Computed values

DFT (LDA) run on tetragonal MnAu3 intermetallic [I4/mmm], (100) surface, 8.0 Å thick finished: work function φ = 4.8 eV
SG4 run on monoclinic SrLaCuSe3 (strontium lanthanum copper selenide) [P2_1/m], (010) surface, 10.3 Å thick finished: ionization potential = 4.7 eV
mBEEF run on tetragonal RhLaAsO [P4/nmm], (100) surface, 4.1 Å thick (remark: doubtful: it includes the strain energy of another functional's geometry) finished: γ_surf = 0.9 J/m2
DFT (r2SCAN) run on orthorhombic CdMgSTe [Pmc2_1] finished: E_f = -1.0 eV/atom
r2SCAN+D4 run on tetragonal Zn4CdS4Se [I-4m2], (100) surface, 7.8 Å thick finished: calculated minimum vertical band gap = 2.463 eV
mBEEF run on monoclinic BiSrO2Br [P2_1/m] finished: calculated minimum vertical band gap = 4.303 eV
hybrid DFT (HSE06) run on Ta2CoSi2 [C2/m], (100) surface, 12.6 Å film (remark: doubtful: it includes the strain energy of another functional's geometry) finished: γ_surf = 2.7 J/m2
hybrid DFT (HSE06) run on monoclinic SnGe2Si3N8 [Cc] finished: E_f = -0.5 eV/atom
hybrid DFT (HSE06) run on monoclinic Ba2Mg2ScBi4 intermetallic [C2/m], (001) surface, 7.2 Å thick (remark: doubtful: it includes the strain energy of another functional's geometry) finished: γ_surf = 0.4 J/m2
PET-MAD-S 1.6 (machine-learned potential) run on hexagonal ZrTiSn intermetallic [P-62m] (remark: without LO-TO splitting) finished: highest Γ-point phonon frequency = 273 1/cm
DFT-PBEsol run on monoclinic BaSrCrO4 (barium strontium chromium oxide) [P2_1/m], (110) surface, 8.0 Å thick finished: ionization potential = 2.1 eV
DFT-PBEsol run on hexagonal TiNiGa intermetallic [P-62m], (10-10) surface, 17.4 Å thick finished: DOS near EF (about ±0.2 eV) = 0.780 states/eV per atom